gaseous MnCp(CO)2(N2)⁺, doublet, cation of: dicarbonyl(cyclopentadienyl)(dinitrogen)manganese / PBE0-D3(BJ)//ωB97X-D3(BJ) / electronic energy of the quartet relative to the doublet: 0.42 eV / electronic energy of the sextet relative to the doublet: 0.59 eV